Calculated properties

Within HSE06+D3, SrMg2Br6 (C2/m) is found to have a computed smallest direct band-gap energy E_g,dir of 5.39 eV and a ρ_calc of 3.97 g cm⁻³.
KY(CO3)2 (P-6) was studied in r²SCANh, where its computed smallest direct band-gap energy E_g,dir equals 5.53 eV, its ρ_calc equals 2.91 g cm⁻³ and its energy above the lowest-energy combination of other phases equals 49 meV per atom.
Hg2O (P3112) was studied in r²SCAN+rVV10, where its computed smallest direct band-gap energy E_g,dir equals 1.29 eV.
Experimentally, F6NaP (cubic, Fm-3m) has a density of 2.505 g/cm³. Within r²SCAN0, F6NaP (R-3, #148) is found to have a computed smallest direct band-gap energy E_g,dir of 11.72 eV, a ρ_calc of 2.75 g cm⁻³ and an energy above the lowest-energy combination of other phases of -140 meV per atom.
Within HSE06, NaTl2BiF6 (C2/m) is found to have a computed smallest direct band-gap energy E_g,dir of 5.28 eV.
Within HSE06, BaP2PbS6 (Pc, #7) is found to have a computed smallest direct band-gap energy E_g,dir of 3.29 eV.
nitratine (NaNO3) (R-3c) was studied in HSE06, where its computed smallest direct band-gap energy E_g,dir equals 5.46 eV.
Within HSE06, beryllium indium telluride (BeIn2Te4) (I-4, #82) is found to have a computed smallest direct band-gap energy E_g,dir of 1.76 eV.
Within r²SCAN+D4, C5H9N3S2 (P1, #1) is found to have a computed smallest direct band-gap energy E_g,dir of 2.72 eV.
Within PBE, CuGe4O12Tb2 (P-1, #2) (remark: 4f levels left out) is found to have a computed smallest direct band-gap energy E_g,dir of 1.17 eV.
Within HSE06, sodium gold fluoride (NaAuF6) (Fm-3m, #225) is found to have a computed smallest direct band-gap energy E_g,dir of 4.35 eV.
Within HSE06, AsCuSe (Pnma, #62) is found to have a computed smallest direct band-gap energy E_g,dir of 0.25 eV.